free pair of neutral neon and lutetium atoms, lowest electronic state found, positive when Lu carries the partial positive charge | scalar-relativistic r2SCAN | dipole moment (1.2 Å apart) -1.70 D | dipole moment (1.3 Å apart) -1.61 D | dipole moment (1.4 Å apart) -1.64 D | dipole moment (1.5 Å apart) -1.74 D | dipole moment (1.6 Å apart) -1.87 D | dipole moment (1.8 Å apart) -2.13 D
gaseous SbH2(SH), name: dihydrido(sulfanyl)antimony | ωB97M-V without VV10//ωB97X-D3(BJ) | dipole moment 1.50 D
gaseous TiCl, name: titanium monochloride | ωB97M-V without VV10//ωB97X-D3(BJ) | dipole moment 4.26 D
gaseous CH2CHCH2SiH2SiH3 | ωB97X-D3(BJ) | dipole moment 0.81 D
gaseous WOI3 | PBE0-D3(BJ) | dipole moment 1.51 D | HOMO energy -6.23 eV | calculated HOMO-LUMO gap 2.39 eV | zero-point energy 13.0 kJ/mol | standard entropy at 298 K 431 J/(mol K)
an isolated pair of neutral Ga and Ba atoms, lowest electronic state found, positive if the Ba end is positive | scalar-relativistic r2SCAN | dipole moment (0.7 Å apart) 1.96 D | dipole moment (0.8 Å apart) 1.73 D | dipole moment (0.9 Å apart) 2.84 D | dipole moment (1 Å apart) 3.92 D | dipole moment (1.1 Å apart) 4.83 D | dipole moment (1.2 Å apart) 5.47 D
gaseous Nb(CH3O)4Cl | ωB97X-D3(BJ) | dipole moment 2.16 D
free pair of neutral tellurium and tantalum atoms, lowest electronic state found, positive when Ta carries the partial positive charge | scalar-relativistic r2SCAN | dipole moment (0.9 Å apart) 0.08 D | dipole moment (1 Å apart) 0.13 D | dipole moment (1.1 Å apart) 0.21 D | dipole moment (1.2 Å apart) -0.68 D | dipole moment (1.3 Å apart) -0.56 D | dipole moment (1.4 Å apart) -0.90 D
free pair of neutral manganese and tungsten atoms, lowest electronic state found, positive when W carries the partial positive charge | scalar-relativistic r2SCAN | dipole moment (1.3 Å apart) 0.08 D | dipole moment (1.4 Å apart) 0.04 D | dipole moment (1.5 Å apart) 0.02 D | dipole moment (1.6 Å apart) -0.03 D | dipole moment (1.8 Å apart) -0.33 D | dipole moment (2 Å apart) -0.87 D
gaseous Ni(CH3O)Cp | ωB97X-D3(BJ) | dipole moment 1.29 D
gaseous Ni(hfac)2, hfac: hexafluoroacetylacetonato | PBE0-D3(BJ) (remark: a ground state's spin is unsure) | dipole moment 0.50 D | HOMO energy -8.22 eV | calculated HOMO-LUMO gap 5.06 eV | zero-point energy 356.0 kJ/mol | standard entropy at 298 K 729 J/(mol K) | harmonic wavenumber of the strongest infrared band 1243 cm-1
gaseous Mo(OtBu)4 | PBE0-D3(BJ) (remark: a ground state's spin is unsure) | dipole moment 0.09 D | HOMO energy -4.63 eV | calculated HOMO-LUMO gap 3.87 eV | zero-point energy 1320.9 kJ/mol | standard entropy at 298 K 768 J/(mol K) | harmonic wavenumber of the strongest infrared band 994 cm-1
gaseous [Al(vinyl)Cl2]2 | PBE0-D3(BJ) | dipole moment 0.03 D | HOMO energy -8.26 eV | calculated HOMO-LUMO gap 7.04 eV | zero-point energy 241.6 kJ/mol | standard entropy at 298 K 518 J/(mol K) | harmonic wavenumber of the strongest infrared band 499 cm-1
gaseous Ti2(C10H15N)2(NMe2)4 (C10H15N has SMILES [N-2]C12CC3CC(CC(C3)C1)C2), from the crystal with space group P21/c, 2 formula units per primitive cell | rev-vdW-DF2 | dipole moment 0.00 D | mean Ti-N bond length 1.930 Å | mean bridged Ti-Ti distance 2.805 Å
gaseous BiF2 | PBE0-D3(BJ) | dipole moment 4.22 D | HOMO energy -6.22 eV | calculated HOMO-LUMO gap 3.12 eV | zero-point energy 7.9 kJ/mol | standard entropy at 298 K 296 J/(mol K) | harmonic wavenumber of the strongest infrared band 562 cm-1
gaseous W(C5H5)(CO)3H, from the crystal with space group P21/c, 4 formula units per primitive cell | rev-vdW-DF2 | dipole moment 5.15 D | lowest harmonic wavenumber 29 cm-1 | mean W-C bond length 2.218 Å
gaseous Zr(NH2)2(NMe2)2, name: diamidobis(dimethylamido)zirconium | ωB97M-V without VV10//ωB97X-D3(BJ) | dipole moment 0.42 D
gaseous Ta(OMe)2, name: dimethoxotantalum | ωB97M-V without VV10//ωB97X-D3(BJ) (remark: a ground state's spin is unsure) | dipole moment 0.04 D
gaseous ReCl, name: rhenium monochloride | ωB97M-V without VV10//ωB97X-D3(BJ) (remark: a ground state's spin is unsure) | dipole moment 2.57 D
gaseous Hf(OSiH2OSiH2Cl)Cl3 | ωB97X-D3(BJ) | dipole moment 4.36 D
gaseous RuH(PhEt)(SiH3), PhEt: ethylbenzene | ωB97X-D3(BJ) | dipole moment 4.73 D
free pair of neutral phosphorus and tellurium atoms, lowest electronic state found, positive when Te carries the partial positive charge | scalar-relativistic r2SCAN | dipole moment (0.25 Å apart) 4.17 D | dipole moment (0.3 Å apart) 4.55 D | dipole moment (0.35 Å apart) 4.09 D | dipole moment (0.4 Å apart) 1.14 D | dipole moment (0.45 Å apart) -2.36 D | dipole moment (0.5 Å apart) -1.61 D
free pair of neutral helium and tungsten atoms, lowest electronic state found, positive when W carries the partial positive charge | scalar-relativistic r2SCAN | dipole moment (0.8 Å apart) 1.19 D | dipole moment (0.9 Å apart) 1.02 D | dipole moment (1 Å apart) 0.87 D | dipole moment (1.1 Å apart) 0.41 D | dipole moment (1.2 Å apart) -0.04 D | dipole moment (1.3 Å apart) -0.49 D
gaseous Sn(N(CH3)2)4 | ωB97X-D3(BJ) | dipole moment 0.01 D
gaseous Se(SiH3)Cl | PBE0-D3(BJ) | dipole moment 1.73 D | HOMO energy -7.01 eV | calculated HOMO-LUMO gap 4.57 eV | zero-point energy 69.8 kJ/mol | standard entropy at 298 K 321 J/(mol K) | harmonic wavenumber of the strongest infrared band 882 cm-1
gaseous InMe2(CH2Ph) | PBE0-D3(BJ) | dipole moment 1.06 D | HOMO energy -5.97 eV | calculated HOMO-LUMO gap 4.95 eV | zero-point energy 494.4 kJ/mol | standard entropy at 298 K 476 J/(mol K) | harmonic wavenumber of the strongest infrared band 732 cm-1
free pair of neutral titanium and zinc atoms, lowest electronic state found, positive when Zn carries the partial positive charge | scalar-relativistic r2SCAN | dipole moment (0.2 Å apart) 1.37 D | dipole moment (0.25 Å apart) -0.73 D | dipole moment (0.3 Å apart) -0.93 D | dipole moment (0.35 Å apart) -1.62 D | dipole moment (0.4 Å apart) -3.32 D | dipole moment (0.45 Å apart) -3.57 D
gaseous RhCl(CO)2 | PBE0-D3(BJ) | dipole moment 2.63 D | HOMO energy -7.83 eV | calculated HOMO-LUMO gap 4.46 eV | zero-point energy 47.6 kJ/mol | standard entropy at 298 K 357 J/(mol K)
gaseous SiMe3(O2CH), name: (formato)trimethylsilane | ωB97M-V without VV10//ωB97X-D3(BJ) | dipole moment 1.99 D
free pair of neutral magnesium and zinc atoms, lowest electronic state found, positive when Zn carries the partial positive charge | scalar-relativistic r2SCAN | dipole moment (0.5 Å apart) 1.08 D | dipole moment (0.6 Å apart) 1.66 D | dipole moment (0.7 Å apart) 0.23 D | dipole moment (0.8 Å apart) -1.09 D | dipole moment (0.9 Å apart) -1.82 D | dipole moment (1 Å apart) -2.01 D
free pair of neutral beryllium and cadmium atoms, lowest electronic state found, positive when Cd carries the partial positive charge | scalar-relativistic r2SCAN | dipole moment (2.6 Å apart) 0.44 D
gaseous Si6Cl12 (SMILES Cl[Si]1(Cl)[Si](Cl)(Cl)[Si](Cl)(Cl)[Si](Cl)(Cl)[Si](Cl)(Cl)[Si]1(Cl)Cl), from the crystal with space group C2/c, 2 formula units per primitive cell | rev-vdW-DF2 | dipole moment 0.00 D | lowest harmonic wavenumber 23 cm-1 | mean Si-Cl bond length 2.059 Å | mean Si-Si bond length 2.363 Å